First-principles data

1. film of body-centered tetragonal In(001) on tetragonal CuAlS<sub>2</sub>(110), coincidence cell 2: r2SCAN+rVV10 (remark: this method failed a lab check: work of separation) ideal work of separation (W<sub>sep</sub>) 0.523 J/m²
2. Fm-3m NaBr(100) on P213 ZrOS(100): r2SCAN+rVV10 ideal work of separation (W<sub>sep</sub>) 0.829 J/m², minimum interfacial distance 2.39 Å, interfacial dipole -0.163 eV
3. PbTiO<sub>3</sub>/NaSbO<sub>3</sub> interface, (001) orientation, at the in-plane lattice constant of SrTiO<sub>3</sub>: a dielectric-dependent hybrid + SOC (remark: this method failed a lab check: barrier for electrons) conduction band discontinuity ΔE<sub>c</sub> (positive if higher in NaSbO<sub>3</sub>) -1.06 eV
4. Ta<sub>3</sub>N (P6<sub>3</sub>22): r2SCAN meta-GGA density 15.68 g/cm3, decomposition energy (negative if stable) 51 meV/atom, atomisation energy per atom 7.89 eV/atom, N(E<sub>F</sub>) 0.70 per eV per atom
5. ZrCo<sub>2</sub>Si<sub>2</sub>(103) surface (I4/mmm), treated as non-magnetic: r2SCAN meta-GGA surface formation energy 2.18 J/m²
6. Pm-3m Fe4N(100) on Pnma CaTiO3(010): r2SCAN+rVV10 minimum interfacial distance 1.86 Å, interfacial dipole -0.162 eV
7. Tc4N (C2/m): r2SCAN meta-GGA average volume per atom 12.6 Å3/atom
8. film of tetragonal CuGaSe<sub>2</sub>(110) on tetragonal InGaP<sub>2</sub>(100) [zincblende (110)]: r2SCAN+rVV10 with HSE06 band edges valence band discontinuity ΔE<sub>v</sub> (positive if higher in CuGaSe<sub>2</sub>) 0.104 eV, conduction band discontinuity ΔE<sub>c</sub> (positive if higher in CuGaSe<sub>2</sub>) -0.313 eV
9. film of cubic Li<sub>2</sub>S(111) on cubic Rb<sub>2</sub>TeCl<sub>6</sub>(111): r2SCAN+rVV10 ideal work of separation (W<sub>sep</sub>) 0.327 J/m², minimum interfacial distance 2.63 Å, interfacial dipole 0.469 eV
10. Sc4VMo7B8C4 (Amm2): r2SCAN meta-GGA formation energy -0.65 eV/atom
11. Pm-3m PrCd(110) on Fd-3m Si(110): r2SCAN+rVV10 minimum interfacial distance 2.85 Å, interfacial dipole -1.40 eV
12. Fm-3m KF(100) on I41/a AgTcO4(001): r2SCAN+rVV10 with HSE06 band edges valence band discontinuity ΔE<sub>v</sub> (positive if higher in KF) -1.65 eV, conduction band discontinuity ΔE<sub>c</sub> (positive if higher in KF) 4.23 eV